| Crystal | Space group | Method | Formation energy [eV/atom] |
|---|---|---|---|
| W6PtCu | P4/mmm | MACE-MPA-0 (machine-learned potential) | 0.13 |
| CdZn7 | Fm-3m | PBEsol | 0.07 |